Formula	Symmetry	Case	Method	Remark	Result
amorphous 2:2:1 indium-gallium-zinc oxide	-	Ga atom (bonded to 4 O at 1.81 to 1.90 Å) (the higher in coupling of 2 such), defect-free, quenched sample 3	r2SCAN with semicore states	such values missed their lab check; a learned potential made the glass	C_Q(⁷¹Ga) 20.4 MHz
3-layer stack of InSe in AbbA BaaB AbbA stacking	-	sites lettered from the bottom, anions in capitals	HSE06 on r2SCAN+rVV10 geometries	not checked against measurements	valence band edge position E_V relative to E_vac above the slab (at 0.13 of the path from Γ to M) -6.033 eV; layer-resolved VBM weight (layer 1, numbered bottom to top) 26 %; layer-resolved VBM weight (layer 2, numbered bottom to top) 48 %; layer-resolved VBM weight (layer 3, numbered bottom to top) 26 %; CBM energy at the Γ point referenced to the top-surface vacuum level -4.374 eV; contribution of layer 1 from the bottom to the conduction band minimum 30 %
Al/Ta co-doped tetragonal HfO₂ (P42/nmc) with 6.25% Al and 6.25% Ta on the cation sites	-	stress-free, one quasi-random Hf28Al2Ta2O64 cell	r2SCAN+rVV10	this method missed its lab check; the tetragonal cell is distorted, and is tetragonal only on average	direction-averaged clamped-strain static permittivity 24.7; lowest principal static dielectric constant at constant strain 16.1; middle principal static relative permittivity at fixed strain 26.8; largest principal static relative permittivity ε^S 31.0
trigonal Ta₂N	P3̄m1, no. 164	r2SCAN structure	r2SCAN + SOC	-	G/A (ballistic) across (0001) 0.856 ×10¹⁵ S/m²; G/A (ballistic) across (101̄0) 0.651 ×10¹⁵ S/m²; G/A (ballistic) across (112̄0) 0.654 ×10¹⁵ S/m²; G/A (ballistic) across (101̄1) 0.699 ×10¹⁵ S/m²
Mo/Nb(2 ML)/W(110) (single adatom, pseudomorphic film)	-	-	GGA-PBEsol	the same calculation in r2SCAN+rVV10 missed its lab check on metal adatoms; the added element's arrangement is assumed	E_ad, free-atom reference (negative for exothermic adsorption) -4.852 eV
NO adlayer on the Si-terminated CoSi₂ (111) facet	-	1.12 nm² cell	r2SCAN+rVV10//rev-vdW-DF2	not checked against measurements; the surface itself rearranges	adsorption energy per adsorbate averaged over the adlayer, 9.9 per square nanometre, negative if bound -1.99 eV; adsorption energy per adsorbate averaged over the adlayer, 10.8 per square nanometre, negative if bound -1.93 eV; adsorption energy per adsorbate averaged over the adlayer, 11.7 per square nanometre, negative if bound -1.70 eV
Si3Ge (P-4m2) with Sb on 3.12% of the Ge sites (3.8×10²⁰ cm⁻³)	-	ordered alloy, periodic array of neutral dopants, at the undoped r2SCAN lattice, no spin-orbit coupling	TASK on r2SCAN geometries	not checked against measurements	number of delocalised electrons contributed per dopant 1
rutile SnO₂	-	Mg replacing Sn (MgSn), charge 0, spin 1, about C2v symmetry, nucleus: Sn with 6 O at 2.05 to 2.08 Å, 4.82 Å from the atom with the most spin, mean of 4 alike	HSE06	-	N↑ − N↓ in the atom's Voronoi cell 0.000 electrons
thermal ALD of NbSi₂ on Si-terminated NbSi₂(101̄2) using NbF₅, SiHCl₃ and H₂ in sequence	-	doses: 10 Pa for 2 s then 100 Pa for 10 s then 100 Pa for 10 s, with 5 s purges	a mean-field microkinetic model on optB88-vdW//rev-vdW-DF2 (worse than guessing on published processes)	this model missed its lab check; some by-products' volatility is assumed; saturation is unsure, as dense layers rebuild the surface; no growth of NbSi2, with solid Nb3Cl8 favoured; that may be false, as this functional puts deposition too far uphill	net areal density of Nb atoms added per cycle at 100 °C 0.00 atoms/nm²; net areal density of Si atoms added per cycle at 100 °C 0.00 atoms/nm²
amorphous 4:2:3 indium-gallium-zinc oxide	-	O atom (bonded to 3 In; 2.97 Å from the defect) at interstitial H (charge -1; as H on metal; nearest metals In at 1.8 Å, Ga at 2.3 Å, Ga at 2.7 Å, Zn at 2.8 Å and Zn at 3.0 Å)	HSE06 on r2SCAN geometries	such values missed their lab check; a learned potential made the glass; usually not the lowest form at this charge	electric quadrupole coupling constant C_Q of the O-17 nucleus 5.68 MHz
3C-SiC	-	Mg replacing C (MgC), charge +4, Mg relaxed off the site, like an interstitial beside a vacancy, no free-carrier scattering	HSE06 (partly with r2SCAN force constants) + T-matrix and Boltzmann transport	the same calculation in r2SCAN missed its lab check on dopants that give free carriers; the defect's scattering is probably a little low; may not be converged in the phonon mesh; from a small supercell, whose images affect the defect strongly	defect concentration for a 10% reduction in lattice thermal conductivity at 300 K 1.6e+18 cm⁻³; defect concentration for a 50% reduction in lattice thermal conductivity at 300 K 3.4e+19 cm⁻³
α-Al₂O₃	R3̄c, no. 167	C replacing Al complexed with C replacing Al (CAl–CAl), charge +2, Ci symmetry	HSE06 at r2SCAN's lattice	-	C–O separation averaged over 2 neighbouring O atoms around the defect's other C atom 1.283 Å; average distance between one of the two defect C atoms and 2 neighboring O atoms 1.283 Å